Compound, Case, Functional, Remark, Result
α-cristobalite SiO2(101) with 4.9 single silanols per nm², "O atom (bonded to C and Ta; one of 5 alike) of intact adsorbed Ta(OEt)5, coverage 0.61 per nm²", PBEsol ΔSCF on r2SCAN+rVV10 geometries, not checked against measurements, core-level O 1s binding-energy shift (relative to O bonded to C and Ta in gaseous Ta(OEt)5) -0.18 eV
Cu(111) (clean surface), "O atom (bonded to 3 Cu of the surface) of the adsorbed product of the step OH* → O* + H* (earlier: OH is adsorbed alone), adsorption density 1.14 nm⁻²", PBEsol ΔSCF on r2SCAN+rVV10 geometries, the product may have lower forms, "O 1s BE (vs. E_F, one-point calibration to experiment) 529.00 eV"